Computed values

[r2SCAN+rVV10] Sn_4 cluster on TiN(111) with NH at 100% of the next-layer N sites, most favorable lying-down configuration (remark: a lower flat form between the capping groups may have been missed; an idealized termination): r_min(Sn-Sn) within the cluster = 2.83 Å, d_min to surface H = 2.88 Å, Q_Bader of the cluster = -0.26 e, Hirshfeld net spin population N↑ − N↓ of the cluster = 0.4 μB, energy to detach the cluster from the support with its shape held frozen (positive if bound) = 1.26 eV